{"formula": "α-quartz germania", "sg": "P3121", "case": "substitutional P on the Ge site complexed with substitutional Y on the Ge site, C1-symmetric defect with net charge 0", "xc": "HSE06 at r²SCAN's lattice", "mean distance from P to 2 O neighbours (for the defect's P) [Å]": 1.513}